DFT results

Crystal & Symmetry & Method & Result \\
\hline
ZnSnF6 & Fm-3m & r²SCAN & Vzz(Zn) 0.00 ×10²¹ V/m²; Vzz(Sn) 0.00 ×10²¹ V/m²; Vzz(F) 15.7 ×10²¹ V/m²; η of the EFG at F 0.00 \\
Sr3Fe2SnO9 & P-3m1 & r2SCAN+U & Vzz(Fe) 0.34 ×10²¹ V/m²; η of the EFG at Fe 0.00; Vzz(Sn) -0.94 ×10²¹ V/m²; η of the EFG at Sn 0.00 \\
C8H4Br3N & P2_1/c & r2SCAN+rVV10 & Vzz(N) -6.78 ×10²¹ V/m²; η of the EFG at N 0.17; magnitude of CQ(N) 3.35 MHz; highest N NQR frequency 2.65 MHz \\
2H-BaNiO3 & P6_3/mmc & r2SCAN+U & Vzz(Ba) 14.0 ×10²¹ V/m²; η of the EFG at Ba 0.00; magnitude of CQ(Ba) 79.9 MHz; highest Ba NQR frequency 40.0 MHz; Vzz(Ni) 1.49 ×10²¹ V/m²; η of the EFG at Ni 0.00 \\